Simulation summary

We ran r2SCAN+U on MnAl2TeO8 (Cmmm) (at 300 K) and found that its 50% thermal conductivity accumulation frequency is 115 cm⁻¹ and its 90% thermal conductivity accumulation frequency is 319 cm⁻¹.
When Ba8V7O22 (C2/m) (for T = 600 K) is calculated with r2SCAN+U, the 50% thermal conductivity accumulation frequency is 51 cm⁻¹ and the 90% thermal conductivity accumulation frequency is 356 cm⁻¹.
When Cu2ZnTiS4 (I-42m) (at 300 K) is calculated with r2SCAN, the 50% thermal conductivity accumulation frequency is 39 cm⁻¹ and the 90% thermal conductivity accumulation frequency is 67 cm⁻¹.
We ran r2SCAN+rVV10 on SiTe2 (I-42d) (at 600 K) and found that its 50% thermal conductivity accumulation frequency is 35 cm⁻¹ and its 90% thermal conductivity accumulation frequency is 104 cm⁻¹.
We ran r2SCAN+U on BaV3O8 (P21/m) (at 300 K) and found that its 50% thermal conductivity accumulation frequency is 113 cm⁻¹ and its 90% thermal conductivity accumulation frequency is 371 cm⁻¹.
When Co3NiSi8 (Pm-3m) (for T = 600 K) is calculated with r2SCAN, the 50% thermal conductivity accumulation frequency is 135 cm⁻¹ and the 90% thermal conductivity accumulation frequency is 296 cm⁻¹.
When BaPr2PdO5 (P4/mbm) (for T = 300 K) is calculated with r2SCAN, the 50% thermal conductivity accumulation frequency is 62 cm⁻¹ and the 90% thermal conductivity accumulation frequency is 275 cm⁻¹.
We ran r2SCAN on AuRhS2 (C2/c) (for T = 600 K) and found that its 50% thermal conductivity accumulation frequency is 82 cm⁻¹ and its 90% thermal conductivity accumulation frequency is 182 cm⁻¹.
When CrZrSnO6 (P4_2nm) (for T = 600 K) is calculated with r2SCAN+U, the 50% thermal conductivity accumulation frequency is 86 cm⁻¹ and the 90% thermal conductivity accumulation frequency is 226 cm⁻¹.
When LiSrBi (Pnma) (for T = 600 K) is calculated with r2SCAN+rVV10, the 50% thermal conductivity accumulation frequency is 42 cm⁻¹ and the 90% thermal conductivity accumulation frequency is 73 cm⁻¹.
We ran r2SCAN+rVV10 on Nd4S3Br6 (C2/c) (for T = 300 K) and found that its 50% thermal conductivity accumulation frequency is 54 cm⁻¹ and its 90% thermal conductivity accumulation frequency is 229 cm⁻¹.
We ran r2SCAN on Cu2CdSiSe4 (I-42m) (at 300 K) and found that its 50% thermal conductivity accumulation frequency is 26 cm⁻¹ and its 90% thermal conductivity accumulation frequency is 57 cm⁻¹.
When SiSeS (Cmmm) (for T = 600 K) is calculated with r2SCAN+rVV10, the 50% thermal conductivity accumulation frequency is 92 cm⁻¹ and the 90% thermal conductivity accumulation frequency is 370 cm⁻¹.
We ran r2SCAN+U on Ca2Cr3O8 (P-1) (for T = 300 K) and found that its 50% thermal conductivity accumulation frequency is 78 cm⁻¹ and its 90% thermal conductivity accumulation frequency is 202 cm⁻¹.
We ran r2SCAN on dolomite-type SrSn(BO3)2 (R-3) (for T = 600 K) and found that its 50% thermal conductivity accumulation frequency is 67 cm⁻¹ and its 90% thermal conductivity accumulation frequency is 172 cm⁻¹.
When Rb2WS4 (Pnma) (for T = 300 K) is calculated with r2SCAN+rVV10, the 50% thermal conductivity accumulation frequency is 25 cm⁻¹ and the 90% thermal conductivity accumulation frequency is 53 cm⁻¹.
We ran r2SCAN on Cu3NbSe2S2 (Cmm2) (for T = 600 K) and found that its 50% thermal conductivity accumulation frequency is 41 cm⁻¹ and its 90% thermal conductivity accumulation frequency is 65 cm⁻¹.
We ran r2SCAN on LaBS3 (Pna2_1) (for T = 600 K) and found that its 50% thermal conductivity accumulation frequency is 41 cm⁻¹ and its 90% thermal conductivity accumulation frequency is 102 cm⁻¹.
When InP3O9 (Cc) (for T = 300 K) is calculated with r2SCAN, the 50% thermal conductivity accumulation frequency is 45 cm⁻¹ and the 90% thermal conductivity accumulation frequency is 250 cm⁻¹.
We ran r2SCAN+U on BaNiP2O7 (P-1) (for T = 600 K) and found that its 50% thermal conductivity accumulation frequency is 52 cm⁻¹ and its 90% thermal conductivity accumulation frequency is 303 cm⁻¹.
We ran r2SCAN on iodosodalite (Na4Al3Si3O12I) (for T = 600 K) and found that its 50% thermal conductivity accumulation frequency is 65 cm⁻¹ and its 90% thermal conductivity accumulation frequency is 468 cm⁻¹.
We ran r2SCAN+rVV10 on Mg2SnSiAs4 (I-4) (for T = 600 K) and found that its 50% thermal conductivity accumulation frequency is 38 cm⁻¹ and its 90% thermal conductivity accumulation frequency is 98 cm⁻¹.
When Sr2MgBiSb (Cmc2_1) (for T = 600 K) is calculated with r2SCAN+rVV10, the 50% thermal conductivity accumulation frequency is 32 cm⁻¹ and the 90% thermal conductivity accumulation frequency is 81 cm⁻¹.
We ran r2SCAN+rVV10 on Cd2SnGeAs4 (I-4) (for T = 600 K) and found that its 50% thermal conductivity accumulation frequency is 26 cm⁻¹ and its 90% thermal conductivity accumulation frequency is 79 cm⁻¹.